DFT results

* V2AlC (P63/mmc), interstitial Na: DFT-r2SCAN (remark: not checked against measurements) heat of solution of Na from bulk sodium 6.41 eV
* bare (10-10) surface of GaN, ordered monolayer of the sulfonic acid C10H5F17O3S (R-SO3H → RSO3* + H*, R = 1H,1H,2H,2H-perfluorodecyl, H* on a surface anion), 1-molecule cell, 3.04 molecules/nm²: r2SCAN+rVV10 on rev-vdW-DF2 geometries (remark: this kind of calculation missed its lab check; such changes were mostly too negative) Φ_coated − Φ_uncoated (step in E_vac at zero band bending) 0.43 eV
* a-Nb2O5, reaction Nb-O + HBr → Nb-Br + H-O of one molecule with one Nb-O bond, a single typical 1.91 Å bond between the attacked Nb (bound to 5 O) and the leaving O (bound to 2 Nb, bond angle 151°): rev-vdW-DF2 on r2SCAN+rVV10 geometries (remark: the same calculation in r2SCAN+rVV10 missed its lab check on reaction energies; a learned potential made the glass; other bonds change too; the search is unsure in glasses with a metal; the molecule splits at another bond first; the attacked bond doesn't fully break) reaction energy ΔE referenced to the isolated molecule and the bare glass, negative if favorable 0.00 eV
* Y,W-codoped polar orthorhombic ZrO2 (Pca2₁) with 12.5% Y and 6.25% W on the cation sites, zero external stress, single Zr26Y4W2O64 SQS cell, concerted ferroelectric switching via tetragonal geometry: HSE06 on r2SCAN+rVV10 geometries (remark: not checked against measurements; the path passes a structure below both polar states; the tetragonal structure is distorted) polarization reversal barrier 11.7 meV per formula unit
* O-covered Mo(110) (0.50 ML, threefold sites, 2×1), surface Mo atom (bonded to O and 10 Mo, and to F of the adsorbate; 1.1 Å below the adsorbate-free surface's top heavy atom) beside intact adsorbed CF2, adsorbed at a surface density of 0.89 × 10¹⁴ per cm²: PBEsol ΔSCF on r2SCAN+rVV10 geometries (remark: its lab check passed, but had no case like this) binding energy of the Mo 3d5/2 photoemission line (zero at the Fermi level, calibrated using one measured line) 228.09 eV, Mo 3d5/2 binding energy shift relative to the substrate peak 0.20 eV
* ZnO (space group P63mc) doped with 2.6×10²¹ cm⁻³ P (6.25% of the Zn sublattice), neutral dopants repeated periodically, r2SCAN lattice constants of the undoped host, site symmetry m (Cs), SOC neglected: TASK on r2SCAN geometries (remark: not checked against measurements) calculated undoped host band gap 2.068 eV
* B3-type Zn0.67Mg0.33O:Sn with cation-site occupancies of 4.17% Sn and 4.17% compensating vacancies, unstressed, disorder represented by a single Zn28Mg16Sn2O48 quasirandom cell: r2SCAN+rVV10 (remark: not checked against measurements) a 4.568 angstrom
* CrSi2 (P6222), C40 structure, (11-21)[1-100] shear, all other stress components relaxed: DFT-r2SCAN small-strain shear modulus 188 GPa
* AlH2Cl* → AlH2* + Cl* over the clean Al-terminated D023-ZrAl3(110) surface: rev-vdW-DF2 breaking Al-Cl bond distance at the TS 2.98 angstrom, abs(ν_imag) at the TS, rigid slab 83 cm-1, Q_ads^TS (Bader, net) -1.29 e, zero-point energy correction to the forward activation energy -0.03 eV
* Hf0.5Zr0.5O2 (orthorhombic) between TiN(111) contacts, N atom (bonded to 2 Ti at 2.10 to 2.16 Å and 3 Zr at 2.16 to 2.26 Å; 2.4 Å from the defect's centre; 1.3 Å outside the electrode's outer plane that the polarization points towards) at a Ti vacancy (in the electrode's outer plane that the polarization points towards) in a stack: PBEsol ΔSCF on r2SCAN geometries (remark: atoms' shifts narrowly missed their lab check; one small model of the interface; atoms move off their sites; the stack's own moments are left out) N 1s CEBE (zero at EF, scale calibrated to one measured line) 397.20 eV, N 1s core-electron binding energy (CEBE) minus its mean inside the electrode without the defect -0.12 eV, initial-state contribution to the N 1s core-level shift relative to the mean line position inside the electrode without the defect -0.25 eV, N 1s CLS, final-state part (ref. electrode interior mean, no defect) 0.13 eV
* NO adsorbed on Rh(111) precovered with 2.5 Me-amd per nm², 1.57 nm² cell, Me-amd: N,N'-dimethylacetamidinate: rev-vdW-DF2 (remark: this method missed its lab check on clean surfaces) adsorbate binding energy (negative = attractive) -2.91 eV
* interfacial Ag in the Ru(0001)/Ti-TiN(111) coincidence interface (Ti-terminated TiN), A = 1.01 nm² per solute, coincidence lattice of 16:13 surface meshes, azimuthal rotation 13.9°, TiN strained by 0.3% and 0.3%: RPBE (remark: the same calculation in r2SCAN missed its lab check; an idealized interface, with no sites tried inside the TiN; the conductor would break within itself first) Rice-Wang change in cleavage work per impurity atom (negative when embrittling), impurity left on the TiN side of the cleaved interface -1.75 eV